Calculated properties

When the (10-10) surface of CaNd5In3 (P-62m) is calculated with r²SCAN (remark: on the CaNdIn side of (10−10), next to Ca, In and Nd), the energy of H2's fragments side by side in r2SCAN is -1.26 eV.

When the (101) surface of Ta2Si (I4/mcm) is calculated with r²SCAN (remark: on (101), nearest to Si and Ta), the energy of H2's fragments side by side in r2SCAN is -1.01 eV.